DFT results

Q: What does PBEsol give for GeSi5 [P3m1, no. 156] (+2.4% strain along [11-20], no Poisson relaxation)?
A: The energy relative to the unstrained cell is 6.310 meV/atom and the uniaxial stress, positive in tension is 3.993 GPa.

Task: estimate the SevenNet-0 (machine-learned potential) result for AlGa4InN6 [R3, no. 146] (+2% (11-20) biaxial strain, out-of-plane dimension fixed).
Answer: energy relative to the unstrained cell 11.46 meV/atom and mean in-plane stress, positive in tension 7.246 GPa